First-principles data

Compound & Case & Method & Remark & Initial-state Ga 1s binding energy relative to the average for gallium in the defect-free film [eV] & Initial-state Ga 1s core-level binding energy shift relative to the same atom in the defect-free structure [eV] \\
\hline
amorphous 4:1:1 indium-gallium-zinc oxide & Ga atom (with a share of the trapped electrons; neighbours O at 1.85, 1.86 and 1.94 Å; nearest metal In at 2.70 Å; 1.84 Å from the defect) at an O vacancy holding one H (charge -1; as H on metal; the missing O was bonded to 2 In, 1 Ga and 1 Zn; nearest metals In at 1.7 Å, Ga at 1.8 Å, Zn at 2.3 Å, In at 2.5 Å and Zn at 3.8 Å) & DFT-r2SCAN & not checked against measurements; a learned potential made the glass; metals trap two of the electrons, and in HSE06 such forms are almost never as stable as charge +1; without the cell's charged background, about 0.2 eV higher per unit of positive charge; with the core hole its sign may differ & 0.25 & 0.21 \\
a-In-Ga-O (cation ratio In:Ga = 1:5) & Ga atom (bonded to 4 O; 3.26 Å from the defect) at interstitial H (charge -1; as H on metal; nearest metals Ga at 1.5 Å, Ga at 3.0 Å, Ga at 3.0 Å, Ga at 3.2 Å and Ga at 3.3 Å) & DFT-r2SCAN & not checked against measurements; a learned potential made the glass; usually not the lowest form at this charge; without the cell's charged background, about 0.2 eV higher per unit of positive charge; with the core hole its sign may differ & 0.05 & -0.10 \\
amorphous Ga-Zn oxide (Ga:Zn = 5:1) & Ga atom (with a share of the trapped electrons; neighbours O at 1.86, 1.94, 1.97 and 2.02 Å; nearest metal Ga at 2.60 Å; 1.61 Å from the defect) at an O vacancy (charge 0; the missing O was bonded to 3 Ga; nearest metals Ga at 1.4 Å, Ga at 1.6 Å, Ga at 2.0 Å, Ga at 2.8 Å and Zn at 3.1 Å) & DFT-r2SCAN & not checked against measurements; a learned potential made the glass; with the core hole its sign may differ & -0.14 & 0.43 \\
non-crystalline Ga$_2$O$_3$ & Ga atom (bonded to 5 O; 3.84 Å from the defect) at interstitial H (charge +1; as a hydroxyl; nearest metals Ga at 2.4 Å, Ga at 2.4 Å, Ga at 2.8 Å, Ga at 3.0 Å and Ga at 3.3 Å) & DFT-r2SCAN & not checked against measurements; a learned potential made the glass; without the cell's charged background, about 0.2 eV higher per unit of positive charge; with the core hole its sign may differ & 0.23 & 0.01 \\
amorphous 1:4:1 indium-gallium-zinc oxide & Ga atom (with a share of the trapped electrons; neighbours O at 1.88, 1.92 and 1.94 Å; nearest metal Ga at 2.56 Å; 1.84 Å from the defect) at an O vacancy holding one H (charge -1; as H on metal; the missing O was bonded to 3 Ga and 1 Zn; nearest metals Ga at 1.5 Å, Ga at 1.8 Å, Zn at 2.2 Å, Ga at 2.4 Å and Zn at 3.4 Å) & DFT-r2SCAN & not checked against measurements; a learned potential made the glass; it may ionize in a larger cell; metals trap two of the electrons, and in HSE06 such forms are almost never as stable as charge +1; without the cell's charged background, about 0.2 eV higher per unit of positive charge; with the core hole its sign may differ & -0.34 & 0.07 \\
a-In-Ga-O (cation ratio In:Ga = 1:2) & Ga atom (bonded to 6 O; to 5 O without the defect; 3.86 Å from the defect) at an O vacancy holding one H (charge -1; as H on metal; the missing O was bonded to 1 In and 3 Ga; nearest metals Ga at 1.7 Å, Ga at 1.9 Å, Ga at 2.2 Å, In at 2.5 Å and Ga at 3.4 Å) & DFT-r2SCAN & not checked against measurements; a learned potential made the glass; it may ionize in a larger cell; metals trap two of the electrons, and in HSE06 such forms are almost never as stable as charge +1; without the cell's charged background, about 0.2 eV higher per unit of positive charge; with the core hole its sign may differ & 0.19 & -0.01 \\
a-Ga-Zn-O (cation ratio Ga:Zn = 1:1) & Ga atom (bonded to 4 O; 3.06 Å from the defect) at interstitial H (charge -1; as H on metal; nearest metals Zn at 1.6 Å, Zn at 1.8 Å, Ga at 3.1 Å, Ga at 3.1 Å and Zn at 3.3 Å) & DFT-r2SCAN & not checked against measurements; a learned potential made the glass; usually not the lowest form at this charge; without the cell's charged background, about 0.2 eV higher per unit of positive charge; with the core hole its sign may differ & -0.45 & 0.05 \\
amorphous In-Ga-Zn oxide (In:Ga:Zn = 2:3:1) & Ga atom (bonded to 4 O; to 5 O without the defect; 2.31 Å from the defect) at an O vacancy (charge +2; the missing O was bonded to 1 In and 2 Ga; nearest metals Ga at 1.9 Å, Ga at 2.3 Å, In at 2.5 Å, In at 3.0 Å and Ga at 3.2 Å) & DFT-r2SCAN & not checked against measurements; a learned potential made the glass; without the cell's charged background, about 0.2 eV higher per unit of positive charge; with the core hole its sign may differ & 0.33 & 0.56 \\
underdense amorphous InGaZnO$_4$ of density 4.75 g/cm³ & Ga atom (bonded to 5 O; to 4 O without the defect; 2.41 Å from the defect) at interstitial H (charge +1; as a hydroxyl; nearest metals Ga at 2.4 Å, Zn at 2.6 Å, In at 2.7 Å, Ga at 3.2 Å and Zn at 3.3 Å) & DFT-r2SCAN & not checked against measurements; a learned potential made the glass; includes a lasting rearrangement of the glass; without the cell's charged background, about 0.2 eV higher per unit of positive charge; with the core hole its sign may differ & -0.04 & -0.40 \\
amorphous 1:2:1 indium-gallium-zinc oxide & Ga atom (bonded to 6 O; 3.44 Å from the defect) at an O vacancy holding two H (charge 0; as two H on metals; the missing O was bonded to 2 Ga and 1 Zn; nearest metals Zn at 1.7 Å, Ga at 1.9 Å, Ga at 2.1 Å, Ga at 3.1 Å and Zn at 3.3 Å) & DFT-r2SCAN & not checked against measurements; a learned potential made the glass; with the core hole its sign may differ & -0.08 & 0.11 \\
amorphous 3:2:1 indium-gallium-zinc oxide & Ga atom (bonded to 4 O; 3.72 Å from the defect) at an O vacancy (charge 0; the missing O was bonded to 2 In and 1 Ga; nearest metals In at 1.5 Å, In at 1.8 Å, Ga at 2.2 Å, In at 3.6 Å and Ga at 3.7 Å) & DFT-r2SCAN & not checked against measurements; a learned potential made the glass; the structure isn't a minimum in HSE06; with the core hole its sign may differ & -0.32 & 0.15 \\
amorphous 2:1:1 indium-gallium-zinc oxide & Ga atom (bonded to 4 O; 3.12 Å from the defect) at interstitial H (charge -1; as H on metal; nearest metals In at 1.8 Å, In at 2.1 Å, In at 2.8 Å, Ga at 3.1 Å and In at 3.2 Å) & DFT-r2SCAN & not checked against measurements; a learned potential made the glass; usually not the lowest form at this charge; without the cell's charged background, about 0.2 eV higher per unit of positive charge; with the core hole its sign may differ & -0.04 & -0.03 \\
amorphous 1:3:2 indium-gallium-zinc oxide & Ga atom (bonded to 4 O; 3.47 Å from the defect) at an O vacancy (charge 0; the missing O was bonded to 2 In and 1 Ga; nearest metals In at 1.3 Å, In at 1.8 Å, Ga at 2.9 Å, Zn at 3.3 Å and Zn at 3.5 Å) & DFT-r2SCAN & not checked against measurements; a learned potential made the glass; with the core hole its sign may differ & -0.24 & -0.19 \\
a-Ga-Zn-O (cation ratio Ga:Zn = 1:5) & Ga atom (bonded to 4 O; 3.30 Å from the defect) at interstitial H (charge -1; as H on metal; nearest metals Zn at 1.6 Å, Zn at 1.7 Å, Zn at 2.8 Å, Zn at 3.1 Å and Zn at 3.2 Å) & DFT-r2SCAN & not checked against measurements; a learned potential made the glass; usually not the lowest form at this charge; includes a lasting rearrangement of the glass; without the cell's charged background, about 0.2 eV higher per unit of positive charge; with the core hole its sign may differ & 0.21 & 0.02 \\
amorphous In-Ga-Zn oxide (In:Ga:Zn = 1:3:6) & Ga atom (bonded to 4 O; 3.98 Å from the defect) at an O vacancy holding one H (charge +1; as H on metal; the missing O was bonded to 1 Ga and 3 Zn; nearest metals Zn at 1.6 Å, Ga at 2.3 Å, Zn at 2.5 Å, Ga at 3.0 Å and Zn at 3.2 Å) & DFT-r2SCAN & not checked against measurements; a learned potential made the glass; without the cell's charged background, about 0.2 eV higher per unit of positive charge; with the core hole its sign may differ & 0.22 & -0.04 \\
a-Ga-Zn-O (cation ratio Ga:Zn = 2:1) & Ga atom (bonded to 4 O; 3.95 Å from the defect) at interstitial H (charge -1; as a hydroxyl; nearest metals Ga at 2.5 Å, Ga at 2.7 Å, Ga at 3.1 Å, Ga at 3.3 Å and Ga at 3.3 Å) & DFT-r2SCAN & not checked against measurements; a learned potential made the glass; metals trap two of the electrons; includes a lasting rearrangement of the glass; without the cell's charged background, about 0.2 eV higher per unit of positive charge; with the core hole its sign may differ & -0.06 & -0.22 \\
amorphous 2:1:3 indium-gallium-zinc oxide & Ga atom (bonded to 4 O; 3.80 Å from the defect) at an O vacancy (charge +2; the missing O was bonded to 2 In and 1 Zn; nearest metals Zn at 2.4 Å, Zn at 2.6 Å, In at 2.7 Å, In at 3.0 Å and In at 3.1 Å) & DFT-r2SCAN & not checked against measurements; a learned potential made the glass; without the cell's charged background, about 0.2 eV higher per unit of positive charge; with the core hole its sign may differ & -0.15 & -0.18 \\
amorphous In-Ga-Zn oxide (In:Ga:Zn = 5:1:6) & Ga atom (bonded to 4 O; 3.84 Å from the defect) at an O vacancy (charge +2; the missing O was bonded to 2 In and 2 Zn; nearest metals Zn at 2.2 Å, In at 2.2 Å, Zn at 2.6 Å, In at 2.6 Å and Ga at 3.3 Å) & DFT-r2SCAN & not checked against measurements; a learned potential made the glass; without the cell's charged background, about 0.2 eV higher per unit of positive charge; with the core hole its sign may differ & 0.20 & 0.23 \\
amorphous 2:1:2 indium-gallium-zinc oxide & Ga atom (bonded to 4 O; 2.93 Å from the defect) at an O vacancy holding two H (charge +2; as one H on metal and a hydroxyl; the missing O was bonded to 1 In, 1 Ga and 1 Zn; nearest metals Ga at 1.7 Å, In at 2.3 Å, Zn at 2.4 Å, In at 3.3 Å and Zn at 3.4 Å) & DFT-r2SCAN & not checked against measurements; a learned potential made the glass; without the cell's charged background, about 0.2 eV higher per unit of positive charge; with the core hole its sign may differ & -0.06 & 0.14 \\
a-Ga-Zn-O (cation ratio Ga:Zn = 1:2) & Ga atom (bonded to 4 O; 3.17 Å from the defect) at interstitial H (charge -1; as a hydroxyl; nearest metals Zn at 2.4 Å, Zn at 2.5 Å, Ga at 2.6 Å, Zn at 2.7 Å and Ga at 3.2 Å) & DFT-r2SCAN & not checked against measurements; a learned potential made the glass; the structure isn't a minimum in HSE06; metals trap two of the electrons, and in HSE06 such forms are almost never as stable as charge +1; includes a lasting rearrangement of the glass; without the cell's charged background, about 0.2 eV higher per unit of positive charge; with the core hole its sign may differ & -0.54 & 0.23 \\
a-In-Ga-O (cation ratio In:Ga = 1:1) & Ga atom (bonded to 5 O; 3.76 Å from the defect) at an O vacancy holding one H (charge -1; as H on metal; the missing O was bonded to 3 In and 1 Ga; nearest metals Ga at 1.5 Å, In at 2.4 Å, In at 2.4 Å, In at 2.5 Å and Ga at 3.6 Å) & DFT-r2SCAN & not checked against measurements; a learned potential made the glass; it may ionize in a larger cell; metals trap two of the electrons, and in HSE06 such forms are almost never as stable as charge +1; without the cell's charged background, about 0.2 eV higher per unit of positive charge; with the core hole its sign may differ & -0.25 & -0.01 \\
a-In-Ga-O (cation ratio In:Ga = 2:1) & Ga atom (bonded to 5 O; 3.82 Å from the defect) at an O vacancy (charge 0; the missing O was bonded to 2 In and 1 Ga; nearest metals Ga at 1.6 Å, In at 2.0 Å, In at 2.6 Å, In at 3.1 Å and In at 3.4 Å) & DFT-r2SCAN & not checked against measurements; a learned potential made the glass; with the core hole its sign may differ & -0.23 & -0.08 \\